When Ta(NtBu)(NMe2)3 adsorbed on α-cristobalite SiO2(101) with 4.9 single silanols per nm² (coverage 0.61 per nm², intact) is calculated with ωB97M-V//r²SCAN+rVV10 (remark: the same calculation in r2SCAN+rVV10 missed its lab check; at best metastable, as a reacted form is lower in r2SCAN+rVV10), the adsorption energy E_ads (negative = exothermic) is -1.15 eV.